Ca4GeN4 [P21/c, monoclinic], Al replacing Ge by r²SCAN with HSE06 band edges => FWHM at 300 K of the luminescence from electron capture by a centre of charge 0 0.50 eV
HoRu2SiC(001) slab [Cmcm, orthorhombic], half a plane of HoSi termination above Ru by DFT (r2SCAN) => work function Φ 3.39 eV